Simulation summary

crystal  system  method  remark  C_Q (e²qQ/h) of ¹⁷O [MHz]
InGaZnO4 (amorphous)  O atom (bonded to 1 In, 1 Ga and 1 Zn; 3.51 Å from the defect) at an O vacancy (charge 0; the missing O was bonded to 1 In and 3 Zn; nearest metals In at 1.5 Å, Zn at 2.0 Å, Zn at 2.1 Å, Zn at 2.2 Å and Ga at 3.9 Å)  LAK on r²SCAN geometries  such values missed their lab check; a learned potential made the glass  5.64